| Crystal | Symmetry | System | Theory | Calculated minimum direct energy gap [eV] | expt. |
|---|---|---|---|---|---|
| SrTiO3 | P21/m | -1.5% uniaxial strain along [001] | AM05 | 4.115 | unstrained SrTiO3 (cubic perovskite, Pm-3m): smallest direct gap = 3.75 eV (Γ-Γ) |